First-principles data

Calculations on orthorhombic MoHfGe in Pnma (+1% biaxial strain in the (010) plane, other dimensions held) with GGA-PBEsol yield a mean density of states in a window of roughly ±0.4 eV centred on EF of 0.476 states/eV per atom, a strain energy of 4.471 meV per atom and a direction-averaged in-plane stress σip (positive for tension) of 4.162 GPa. Calculations on Hf2ZrS2Te2Se2 in C2/m with r2SCAN+D3(BJ) yield a mean density of states in a window of roughly ±0.4 eV centred on EF of 0.153 states/eV per atom and a mixing enthalpy with respect to C2/m Hf2ZrS2Se4 and C2/m Hf2ZrS2Te4 of 3.550 meV per atom. With LDA, we obtain for trigonal Al2Mo3Ta3C4 in P3m1 a mean density of states in a window of roughly ±0.4 eV centred on EF of 0.577 states/eV per atom. With r²SCAN, we obtain for Au3Sn6BiSb2 in C2/m (+1.5% uniaxial strain along [001]) a mean density of states in a window of roughly ±0.4 eV centred on EF of 0.442 states/eV per atom. Calculations on orthorhombic NiMnCo2B2 in Fmm2 with GGA-PBEsol yield a mean density of states in a window of roughly ±0.4 eV centred on EF of 0.872 states/eV per atom, a DOS spin polarization near EF of -32.53 %, a maximum zone-centre vibrational frequency of the computational cell of 561.3 cm^-1, a highest spin moment of any atom of 2.321 Bohr magnetons and a mixing enthalpy with respect to Fmmm CoNiB and Fmmm CoMnB of 38.78 meV per atom. With HSE, we obtain for B2 AlSc a mean density of states in a window of roughly ±0.4 eV centred on EF of 0.334 states/eV per atom. Calculations on tetragonal SnCu2BeTe4 in I-42m with MS1 yield a mean density of states in a window of roughly ±0.4 eV centred on EF of 0.168 states/eV per atom. Calculations on MnIr3 in P4/mmm with HSE (remark: not the ground state) yield a mean density of states in a window of roughly ±0.4 eV centred on EF of 0.713 states/eV per atom and a highest spin moment of any atom of 3.992 Bohr magnetons. Calculations on W4SiGe7 in Imm2 with GGA-PBEsol yield a mean density of states in a window of roughly ±0.4 eV centred on EF of 0.255 states/eV per atom, a Voigt–Reuss–Hill shear modulus of 152.5 GPa, a Young's modulus (Voigt–Reuss–Hill average) of 363.4 GPa, a maximum zone-centre vibrational frequency of the computational cell of 345.7 cm^-1, a mixing enthalpy with respect to I4/mmm WSi2 and I4/mmm WGe2 of 9.535 meV per atom and an isotropic Poisson ratio (VRH) of 0.191. With r2SCAN+D3(BJ), we obtain for orthorhombic WTiV2S8 in Pmm2 a mean density of states in a window of roughly ±0.4 eV centred on EF of 0.346 states/eV per atom, a DOS spin polarization near EF of 26.54 % and a highest spin moment of any atom of 0.875 Bohr magnetons. Calculations on CdPbGeO4 in Pmc21 with PBEsol+U yield a mean density of states in a window of roughly ±0.4 eV centred on EF of 0.126 states/eV per atom. With GGA-PBEsol, we obtain for trigonal Mo2C in P-3m1 a mean density of states in a window of roughly ±0.4 eV centred on EF of 0.537 states/eV per atom. Calculations on tetragonal Nb4Ta2TiZrGe4 in I4mm with r²SCAN yield a mean density of states in a window of roughly ±0.4 eV centred on EF of 0.425 states/eV per atom, a maximum zone-centre vibrational frequency of the computational cell of 317.0 cm^-1 and a mixing enthalpy with respect to P4mm TiTaNb2Ge2 and P4mm ZrTaNb2Ge2 of 5.945 meV per atom. With HSE, we obtain for trigonal MoNb2Zr3N6 in P3m1 a mean density of states in a window of roughly ±0.4 eV centred on EF of 0.303 states/eV per atom. Calculations on Ga2PN in P4/mmm with r²SCAN yield a mean density of states in a window of roughly ±0.4 eV centred on EF of 0.360 states/eV per atom. Calculations on Mg3Hf5ZrIn3 in P-1 with vdW-DF3-opt1 yield a mean density of states in a window of roughly ±0.4 eV centred on EF of 0.840 states/eV per atom. Calculations on hexagonal PbIr in P6_3/mmc with AM05 yield a mean density of states in a window of roughly ±0.4 eV centred on EF of 0.619 states/eV per atom. Calculations on orthorhombic ZnCuLa2Si2 in Amm2 with GGA-PBEsol yield a mean density of states in a window of roughly ±0.4 eV centred on EF of 0.682 states/eV per atom. Calculations on tetragonal Pt2B in P4/mmm with r2SCAN+rVV10 yield a mean density of states in a window of roughly ±0.4 eV centred on EF of 0.264 states/eV per atom. Calculations on Y4HfZrN6 in C2/m (-3.6% biaxial strain in the (001) plane) with AM05 yield a mean density of states in a window of roughly ±0.4 eV centred on EF of 0.185 states/eV per atom. With LDA (VWN), we obtain for Nb6PtAu in Pm-3 a mean density of states in a window of roughly ±0.4 eV centred on EF of 1.106 states/eV per atom. With OFR2, we obtain for NaCl-type InTe a mean density of states in a window of roughly ±0.4 eV centred on EF of 0.407 states/eV per atom. With GGA-PBEsol, we obtain for orthorhombic AgIrSc2 in Immm a mean density of states in a window of roughly ±0.4 eV centred on EF of 0.624 states/eV per atom and a maximum zone-centre vibrational frequency of the computational cell of 273.3 cm^-1. Calculations on tetragonal AlWTaTi in P4mm with HSE yield a mean density of states in a window of roughly ±0.4 eV centred on EF of 0.395 states/eV per atom.